Calculated properties

amorphous form of InGaZnO4, 12 non-hydroxyl O atoms (those within 4 Å of the defect) at interstitial H (charge -1; as a hydroxyl; nearest metals Zn at 2.4 Å, Zn at 2.5 Å, Ga at 2.5 Å, Ga at 2.5 Å and In at 2.8 Å) / r2SCAN (remark: not checked against measurements; a learned potential made the glass; metals trap two of the electrons, and in HSE06 such forms are almost never as stable as charge +1; without the cell's charged background, about 0.2 eV higher per unit of positive charge) / mean O 1s binding energy shift in the initial-state approximation, relative to the same atoms without the defect -0.06 eV